First-principles data

formula  symmetry  functional  V/N [Å³ per atom]
intermetallic Zr2Nb2Cu  I4/mmm, tetragonal  SCAN  18.5
KSrIrH6  F-43m  LDA  12.1
Ca3MgPAsI2  Pm, monoclinic  PBEsol  28.3
MgPb3S4 (magnesium lead sulfide)  P3m1, trigonal  LDA  29.3
LaSeO3H  P21/m  BEEF-vdW  19.9
intermetallic HfZrCu2  P4mm, tetragonal  PBEsol  16.6
intermetallic TiMo2  Cmme, orthorhombic  r2SCAN  16.0
BaRh2P2 (barium rhodium phosphide)  I4/mmm, tetragonal  PBEsol  19.2